Calculated properties

Within PBEsol on rescaled r2SCAN geometries, vacancy-trapped boron in cubic Pt in Fm-3m (B coordinated by 5 Pt) (remark: not checked against measurements; run without spin, though r2SCAN would give the crystal moments) is found to have an E$_{b}$ of interstitial B to the vacancy (no ZPE, E$_{b}$ > 0 for attraction) of 0.25 eV and a vacancy trap binding energy for the boron interstitial (attraction positive, r2SCAN ZPVE included) of 0.25 eV.